DFT results

| formula | symmetry | case | method | remark | result |
|---|---|---|---|---|---|
| Ag2ZnIn2S5 | Cm | - | r²SCAN | signs depend on the cell's orientation | piezoelectric stress coefficient (e11) 0.21 C/m²; piezoelectric stress coefficient (e12) -0.02 C/m²; piezoelectric stress coefficient (e13) -0.12 C/m²; piezoelectric stress coefficient (e15) -0.24 C/m²; piezoelectric stress coefficient (e24) 0.22 C/m²; piezoelectric stress coefficient (e26) -0.04 C/m² |
| yttrium trinitrate (Y(NO$_3$)$_3$) | P2$_1$/c | conduction-band electrons | HSE06 + SOC | - | Seebeck coefficient at 600 K (doping 1e+18 per cm³) -694 μV/K; Seebeck coefficient at 600 K (doping 1e+19 per cm³) -496 μV/K; Seebeck coefficient at 600 K (doping 1e+20 per cm³) -298 μV/K; Seebeck coefficient at 600 K (doping 1e+21 per cm³) -109 μV/K |
| As$_3$Ba$_3$OTa | Pnma | - | r2SCAN+rVV10 | - | rms displacement at 298 K (As, a) 0.114 Å; rms displacement at 298 K (As, b) 0.115 Å; rms displacement at 298 K (As, c) 0.113 Å; rms displacement at 298 K (O, a) 0.092 Å; rms displacement at 298 K (O, b) 0.110 Å; rms displacement at 298 K (O, c) 0.112 Å |
| AlGaMnSe$_4$ | I$\bar{4}$ | at 300 K | r2SCAN+rVV10 | - | median free path (heat carriers) 87 nm; median speed (heat carriers) 2.2 km/s; median lifetime (heat carriers) 36 ps |
| P$_4$SiSnZn$_2$ | I$\bar{4}$ | at 600 K | r²SCAN | - | frequency below which heat is carried in 100 nm grains (50%) 63 cm-1; frequency below which heat is carried in 100 nm grains (90%) 119 cm-1 |
| tetragonal silver gallium disulfide | - | - | r²SCAN | - | band edge's slope at 300 K (conduction edge at a fixed lattice) -0.15 meV/K; band edge's zero point shift (conduction edge at a fixed lattice) -39 meV; band edge's shift at 300 K (conduction edge at a fixed lattice) -67 meV |
| AsBaFMg | P4/nmm | at 300 K | r²SCAN | - | lattice thermal conductivity 5.2 W/(m K); isotopically pure lattice thermal conductivity 5.3 W/(m K); lattice thermal conductivity in 100 nm grains 3.5 W/(m K); lattice thermal diffusivity 3.1 mm²/s; isochoric heat capacity 1.67 MJ/(m³ K); heat capacity weighted anharmonic linewidth percent of frequency 1.5 |
| scandium metaphosphate (ScP$_3$O$_9$) | Cc | - | r²SCAN | - | mean phonon frequency (Sc) 288 cm-1; mean phonon frequency (P) 648 cm-1; mean phonon frequency (O) 527 cm-1 |
| 1T-platinum(IV) selenide | P$\bar{3}$m1 | hole transport | r2SCAN + SOC | The undoped crystal's own electrons and holes change the coefficient by 10 μV/K or more up to 10²⁰ per cm³ at 300 K, up to 10²⁰ at 600 K and up to 10²¹ at 900 K, and the second set's often at heavier doping and lower temperature too. Those values, of which some even have their sign reversed, hang on the overlap, and on giving electrons and holes the same relaxation time. r2SCAN can close a real gap. HSE06 gives these bands no gap | highest power factor over relaxation time (300 K) 6.3 ×10¹⁰ W/(m K² s); highest power factor over relaxation time (600 K) 18 ×10¹⁰ W/(m K² s); highest power factor over relaxation time (900 K) 33 ×10¹⁰ W/(m K² s) |
| RbCuHfSe2S | Cmcm | - | r²SCAN | - | mean phonon frequency (Rb) 76 cm-1; mean phonon frequency (Cu) 124 cm-1; mean phonon frequency (Hf) 99 cm-1; mean phonon frequency (Se) 150 cm-1; mean phonon frequency (S) 251 cm-1 |
| lead zirconate titanate 50/50 (Pb$_2$ZrTiO$_6$) | R3m | - | r²SCAN | has imaginary modes; without LO-TO splitting | highest zone-center phonon frequency 802 cm-1 |
| dysprosium oxysulfide (Dy$_2$O$_2$S) | P$\bar{3}$m1 | - | r²SCAN | - | vibrational free energy (50 K) 51 meV/atom; vibrational free energy (100 K) 49 meV/atom; vibrational free energy (200 K) 37 meV/atom; vibrational free energy (298 K) 16 meV/atom; vibrational free energy (600 K) -87 meV/atom; vibrational free energy (1000 K) -281 meV/atom |